{"compound": "bare Ru(0001)", "system": "reaction HfCl4 → HfCl3* + Cl* at a full inhibitor layer of trimethylamine (bound by NMe3 → C3H8N* + ½ H2; 3.2 per nm²), 1.57 nm² cell", "method": "r²SCAN+rVV10", "remark": "not checked against measurements; the inhibitors move aside, over an unknown barrier", "reaction energy with the products still adsorbed, referenced to the separated reactants [eV]": -2.05}
{"compound": "C6* (chain) → CCCC* + C2* on Mo(321)", "system": "chain-C6: a chain of bare carbon atoms", "method": "RPBE//rev-vdW-DF2", "remark": "not checked against measurements", "ΔE of reaction with adsorbates at infinite separation [eV]": -0.64}